* CaCu2Al2 (I4/mmm, tetragonal): phonons alone in r²SCAN, at 300 K mean free path of conduction electrons at 300 K with the r2SCAN meta-GGA 11.6 nm
* SrPdAs (P213): r²SCAN+rVV10 ΔEf -1.01 eV atom⁻¹